{"formula": "perovskite CaTiO3 with 6 La for Ca and 6 Al for Ti in 8 formula units", "case": "one quasi-random cell, stress-free", "xc": "LDA", "remark": "not checked against measurements", "excess energy over a mechanical mixture of 0.25 perovskite CaTiO3 and 0.75 perovskite LaAlO3 [meV per formula unit]": 64.5}